Calculated properties

- free-standing ZrO2 slab (parent phase: non-polar orthorhombic Pbcn, orientation: (010), cation layers: 6), indexed with a = 5.0 Å, b = 5.6 Å, c = 5.2 Å, coverage of 2 H2O per 26 Å² on each surface: HSE06 on r2SCAN+rVV10 geometries (remark: not checked against measurements; the Pbcn crystal isn't quite a minimum; it may have no barrier to the lower form; sensitive to the arrangement of H; only metastable; the k-mesh can miss a band edge) bulk-referenced electron affinity (average of the two surfaces) 0.80 eV
- unsupported (11-20) nanosheet of 10 cation layers taken from the wurtzite polymorph of AlN (P6_3mc), each surface carrying 4 added H2O per 27 Å²: r2SCAN+rVV10 (remark: not checked against measurements; some molecules are loosely bound and turn easily; sensitive to the arrangement of H; the k-mesh can miss a band edge) bulk-referenced electron affinity (average of the two surfaces) 1.06 eV